{"formula": "PuIn2", "sg": "Cmmm", "case": "+2.25% biaxial strain in the (100) plane", "xc": "hybrid DFT (HSE06)", "remark": "not the ground state", "calculated bandgap energy [eV]": 0.0}
{"formula": "RuRh2In3", "sg": "I4/mmm", "case": "I4/mmm-type order, 67% pairs of dissimilar atoms", "xc": "DFT-LDA", "remark": "doubtful: it includes the strain energy of another functional's geometry", "enthalpy of formation [eV atom⁻¹]": -0.2}
{"formula": "VNiAs", "sg": "Pnma", "xc": "hybrid DFT (HSE06)", "remark": "doubtful: it includes the strain energy of another functional's geometry", "enthalpy of formation [eV atom⁻¹]": -0.5}
{"formula": "TaW2AlC2", "sg": "P63/mmc", "xc": "PET-OMat-S (machine-learned potential)", "wavenumber of the lowest-lying optical phonon at the Brillouin zone centre (negative if imaginary) [cm-1]": 40.73}
{"formula": "Co3Ni", "sg": "Pmmn", "xc": "EAM (force field)", "arithmetic mean of the Voigt and Reuss shear moduli [GPa]": 68.70, "VRH-averaged elastic modulus E [GPa]": 183.0, "polycrystalline Poisson's ratio ν (Hill average)": 0.332, "polycrystalline longitudinal sound velocity [km/s]": 5.567, "polycrystalline transverse sound velocity [km/s]": 2.792, "elastic-constant Debye temperature TD [K]": 418.0}
{"formula": "PdHF6", "sg": "C2/m", "case": "under biaxial strain of +0.75% in the (001) plane", "xc": "rev-vdW-DF2", "remark": "doubtful: the average over energy may be far from the value at the Fermi level itself, and can even change the other way", "average DOS within approximately ±0.2 eV of the Fermi level [states/eV per atom]": 0.799}
{"formula": "KBi2NbO6", "sg": "C2/m", "xc": "DFT (PBEsol)", "enthalpy of formation [eV atom⁻¹]": -1.9}
{"formula": "PbVS3", "sg": "Cmc21", "case": "lattice fixed to that of BaVS3", "xc": "DFT (PBEsol)", "mean NN distance [Å]": 2.377, "mean bond length between the Pb site and its 12 nearest neighbours [Å]": 3.359}
{"formula": "C20H12F2N4O4", "sg": "C2/c", "case": "+1% biaxial strain in the (100) plane", "xc": "rVV10", "E(ε) − E(0) [meV atom⁻¹]": 0.103, "average in-plane stress (tensile positive) [GPa]": 0.201}
{"formula": "Cs2HfF4Cl2", "sg": "C2/m", "xc": "DFT (r2SCAN)", "elastic-constant Debye temperature TD [K]": 128.0}
{"formula": "TiAu3", "sg": "Pm-3m", "xc": "DFT (PBEsol)", "magnetic moment per atom [μ_B/atom]": 0.4}
{"formula": "PbI2", "case": "sheet, -1% biaxial strain in its plane", "xc": "PET-OMat-S (machine-learned potential)", "E(ε) − E(0) [meV atom⁻¹]": 0.713, "mean in-plane 2D stress (positive = tensile) [N/m]": -0.185}
{"formula": "Fe4PdMn4", "sg": "I4/mmm", "xc": "PBEsol+DMFT", "long-time d-shell moment in the paramagnet (maximum over sites) [μB]": 3.528, "max. d-shell μ_inst [μB]": 3.696}
{"formula": "AgBi2", "sg": "P-3m1", "case": "on the lattice of HgBi2", "xc": "DFT (PBEsol)", "mean NN distance [Å]": 2.920, "mean bond length between the Ag site and its 6 nearest neighbours [Å]": 2.920}
{"formula": "MgCdZnSe2S", "sg": "P1", "xc": "hybrid DFT (HSE06)", "cell volume per atom [Å³/atom]": 25}
{"formula": "C14N2H6SeS", "sg": "P1", "case": "under an applied pressure of 1.5 GPa", "xc": "HSE06+D3(BJ)", "calculated direct gap Eg,dir [eV]": 2.237}
{"formula": "NaZnCoH6", "sg": "P312", "xc": "DFT (PBEsol)", "static dielectric constant ε0": 15}
{"formula": "Ni5In3", "sg": "Cmmm", "case": "+0.8% biaxial strain in the (010) plane", "xc": "DFT (PBEsol)", "average DOS within approximately ±0.2 eV of the Fermi level [states/eV per atom]": 0.581, "E(ε) − E(0) [meV atom⁻¹]": 1.068, "average in-plane stress (tensile positive) [GPa]": 1.567}
{"formula": "ordered Zr0.5Ti0.5Si2", "sg": "P-1", "xc": "vdW-DF3-opt2", "calculated bandgap energy [eV]": 0.0}
{"formula": "ZrTiSiGe", "sg": "Pmmm", "xc": "DFT (PBEsol)", "average DOS within approximately ±0.2 eV of the Fermi level [states/eV per atom]": 0.513, "average electron speed at the Fermi level [10⁵ m/s]": 4.217}
{"formula": "Ce3ZnN", "sg": "P4/mmm", "xc": "SevenNet-0 (machine-learned potential)", "remark": "doubtful: it relaxed to a cell whose proportions differ from the given one's by over 8%", "cell volume per atom [Å³/atom]": 21}
{"formula": "X2-Sc2SiO5", "sg": "C2/c", "case": "-0.75% biaxial strain in the (001) plane", "xc": "DFT (PBEsol)", "cell volume per atom [Å³/atom]": 12}
{"formula": "K2YAsO4", "sg": "P2/m", "xc": "DFT (PBEsol)", "cell volume per atom [Å³/atom]": 15}
{"formula": "Sn4Se3Te", "case": "sheet, +0.75% biaxial strain in its plane", "xc": "DFT (PBEsol)", "electron affinity (EA) [eV]": 3.6}